Calculated properties

formula & space group & case & theory & work function [eV] \\
\hline
PdAuSnSb & - & (112̄0)-oriented film, thickness ~8 Å, In replacing the outermost Sn atoms & optPBE-vdW & 4.6 \\
(001) Ir₂RhAl₈ surface & Immm & 17.1 Å thin film & SOGGA & 4.7 \\